Calculated properties

| Formula | Space group | Case | Method | Remark | Result |
|---|---|---|---|---|---|
| rhombohedral CsLaIn2Br6 | R3, rhombohedral | neutral vacancy on the In sublattice (VIn) (site 1 of 2), supercell size: 30 atoms, reference: pure elements | r²SCAN | - | defect formation energy 1.22 eV |
| AuSnSb | P213 | (001) surface, 10.0 Å film | r2SCAN+SOC | - | workfunction 4.45 eV |
| trigonal Y3PSe2 | P-3m1, trigonal | (11-20) facet, 8.0-Å-thick slab | rev-vdW-DF2 | doubtful: it includes the strain energy of another functional's geometry | E_surf 1.31 J/m² |
| Ag2AlBSe4 | I-4 | (100) surface, 11.5 Å film | MACE-MPA-0 (machine-learned potential) | - | E_surf 0.54 J/m² |